Simulation summary

When RbNbO$_3$ (space group P4$_2$/m) is calculated with DFT (r2SCAN), the ΔH$_f$ is -2.6 eV/atom.
We ran DFT (r2SCAN) on Li$_7$Ag$_2$As$_3$ (space group Cc) and found that its ΔH$_f$ is -0.6 eV/atom.
We ran DFT (r2SCAN) on Sm$_5$NiBi$_2$ (space group Pbam) and found that its ΔH$_f$ is -0.7 eV/atom.
We ran r2SCAN+rVV10 on Ga2SeS2 (space group P-3m1) and found that its ΔH$_f$ is -0.7 eV/atom.